magnesium mercury zinc sulfide (Mg$_3$HgZn$_2$S$_6$) (Cm), gold atom occupying a magnesium lattice site (site 2 of 3), 1 out of 9; hybrid DFT (HSE06); calculated largest energy gap near the Fermi level 1.702 eV; calculated E$_{LUMO}$ − E$_{HOMO}$ 0.782 eV; total spin moment m$_s$ of the cell 1 Bohr magnetons; highest spin moment of any atom 0.313 Bohr magnetons
Sr-Sc-Pt-Ga compound SrScPt$_2$Ga$_2$ (P$\bar{3}$m1), (10$\bar{1}$0) face, film 11.4 angstroms in thickness; DFT (r2SCAN); calculated bandgap energy 0.0 eV